First-principles data

Task: estimate the DFT-r2SCAN result for Ni2 Si2 Th1 (I4/mmm).
Answer: lowest principal value of ρe-ph at room temperature from the r2SCAN functional 11.81 uOhm cm, ratio of the largest to the smallest principal resistivity calculated with r2SCAN 2.02, electrical resistivity due to phonon scattering at 77 K, calculated with Ziman's formula and the r2SCAN functional 2.79 uOhm cm, phonon-limited temperature coefficient of resistivity α (r2SCAN, 300 K) 0.369 % per K, r2SCAN Drude scattering time τ at room temperature 12.1 fs and r2SCAN plasma frequency 4.76 eV